Within GGA-PBEsol, the (110) surface of Ta4W3Mo4 (C2/m) (13.3 Å film) is found to have a calculated band-gap energy of 0.0 eV. The (101) surface plane of SnGaPt4 (P4/mmm) (3.4 Å thin film) was studied in r²SCAN, where its calculated band-gap energy equals 0.0 eV. HgSnS2 (P-1) was studied in r2SCAN+SOC, where its calculated band-gap energy equals 0.0 eV. The (11-20) surface plane of YLi3As2 (P-3m1) (12.6 Å thin film) was studied in HSEsol, where its calculated band-gap energy equals 1.1 eV.